Relaxed structures from a DFT study of Sc on Hf's site next to interstitial H in HfO2 (Pca21)

They can include metastable forms, forms that only their symmetry keeps from distorting, and reference structures, such as a clean host or a free molecule. Many lattices were held, and may come from another functional. Learned potentials proposed many of the starting structures, and made any amorphous part.

A supercell with the defect (1 H, 47 Hf, 96 O and 1 Sc atoms, charge -1, net moment 1 μB), relaxed in HSE06:
145
Lattice="-5.2461 -10.0602 5.0588 -5.2461 5.0301 -10.1176 5.2461 -5.0301 -10.1176" pbc="T T T"
Hf -0.193 -1.15 -17.773
O -1.418 -4.851 -16.429
O -1.411 0.2 -16.423
O -0.718 -2.178 -15.898
Hf -2.456 -6.213 -15.165
Hf 0.167 -3.838 -15.169
Hf -2.437 -1.17 -15.175
O -3.836 -5.213 -13.911
O -1.212 -4.841 -13.909
O -3.844 -0.182 -13.92
O -1.212 0.184 -13.907
O -4.544 -7.875 -13.352
O -1.915 -7.192 -13.358
O -4.538 -2.86 -13.35
O 0.705 -2.86 -13.35
O -1.916 -2.169 -13.358
Hf -2.793 -8.876 -12.63
Hf -5.425 -6.199 -12.639
Hf -0.168 -6.195 -12.639
Hf -2.799 -3.854 -12.637
Hf 2.445 -3.855 -12.629
Hf -0.175 -1.166 -12.64
Hf -2.809 1.174 -12.619
O -4.024 -10.247 -11.393
O -1.404 -9.861 -11.378
O -4.032 -5.222 -11.379
O 1.203 -5.195 -11.377
O 3.842 -4.886 -11.386
O -1.41 -4.843 -11.382
O -3.972 -0.257 -11.4
O -1.381 0.198 -11.383
O -3.329 -7.89 -10.819
O -5.947 -7.196 -10.823
O -0.703 -7.194 -10.828
O -3.312 -2.888 -10.806
O 1.918 -2.862 -10.816
O -5.943 -2.174 -10.819
O -0.706 -2.166 -10.837
O -3.297 2.156 -10.833
H -5.467 3.376 -10.207
Hf -2.455 -11.226 -10.118
Hf -5.078 -8.902 -10.121
Hf 0.179 -8.877 -10.103
Hf -2.454 -6.199 -10.11
Hf -5.072 -3.857 -10.104
Hf 0.159 -3.849 -10.108
Hf -2.447 -1.17 -10.118
Sc -5.014 1.032 -10.068
Hf 2.775 -6.166 -10.046
O -3.841 -10.249 -8.857
O -1.216 -9.872 -8.852
O -1.23 -4.839 -8.852
O -1.221 0.191 -8.861
O -3.844 -5.229 -8.847
O 1.363 -5.214 -8.844
O -6.463 -4.848 -8.849
O 3.923 -4.663 -8.793
O -3.832 -0.243 -8.824
O -6.486 0.166 -8.832
O -1.925 -12.224 -8.295
O -4.543 -7.898 -8.295
O 0.701 -7.89 -8.297
O -7.162 -7.198 -8.299
O -1.92 -7.2 -8.302
O 3.29 -7.171 -8.288
O -4.553 -2.875 -8.285
O 0.692 -2.844 -8.306
O -7.169 -2.187 -8.298
O -1.916 -2.174 -8.296
O -4.524 2.164 -8.266
Hf -0.182 -11.241 -7.572
Hf -2.799 -8.889 -7.583
Hf 2.456 -8.896 -7.582
Hf -5.423 -6.21 -7.577
Hf -0.183 -6.2 -7.579
Hf -8.049 -3.857 -7.571
Hf -2.807 -3.854 -7.582
Hf 2.428 -3.826 -7.565
Hf -5.431 -1.173 -7.577
Hf -0.188 -1.158 -7.581
Hf -2.832 1.189 -7.588
O -4.02 -10.252 -6.326
O 1.213 -10.249 -6.323
O -1.403 -9.872 -6.322
O -9.293 -5.253 -6.337
O -4.034 -5.216 -6.317
O 1.21 -5.209 -6.325
O -6.663 -4.849 -6.319
O -1.413 -4.839 -6.324
O -4.043 -0.185 -6.309
O -1.412 0.195 -6.332
O -0.718 -12.249 -5.767
O -3.322 -7.89 -5.776
O 1.914 -7.889 -5.769
O -5.936 -7.191 -5.761
O -0.705 -7.196 -5.771
O -8.588 -2.871 -5.777
O -3.33 -2.855 -5.771
O 1.912 -2.847 -5.755
O -5.96 -2.179 -5.766
O -0.707 -2.157 -5.766
O -3.316 2.161 -5.748
Hf -5.069 -8.89 -5.054
Hf 0.175 -3.855 -5.051
Hf -2.46 -1.161 -5.062
Hf 0.157 -13.966 -5.036
Hf -2.442 -11.233 -5.042
Hf 0.181 -8.878 -5.049
Hf -7.694 -6.23 -5.049
Hf -2.448 -6.201 -5.047
Hf -5.072 -3.857 -5.045
O -3.846 -10.233 -3.802
O -1.21 -9.856 -3.796
O -9.055 -5.175 -3.792
O -3.829 -5.213 -3.786
O -6.447 -4.838 -3.788
O -1.212 -4.835 -3.8
O -3.832 -0.188 -3.782
O -1.221 0.21 -3.813
O -1.912 -7.201 -3.251
O 0.714 -2.852 -3.263
O -1.909 -2.163 -3.252
O -1.956 -12.156 -3.195
O -4.539 -7.882 -3.242
O -7.156 -7.189 -3.233
O -4.537 -2.854 -3.24
Hf -0.161 -1.149 -2.609
Hf -2.795 -8.883 -2.527
Hf -5.416 -6.191 -2.522
Hf -0.171 -6.191 -2.515
Hf -2.785 -3.851 -2.51
O -4.031 -10.237 -1.272
O -1.406 -9.859 -1.258
O -4.037 -5.195 -1.258
O -1.425 -4.886 -1.289
O -0.663 -2.25 -0.797
O -3.329 -7.877 -0.723
O -5.949 -7.184 -0.713
O -3.303 -2.836 -0.708
Hf -2.436 -11.231 0.007
Hf -5.07 -8.867 -0.013
Hf -2.441 -6.189 0.011
O -3.843 -10.242 1.249
O -3.847 -5.22 1.267
O -4.548 -7.895 1.811
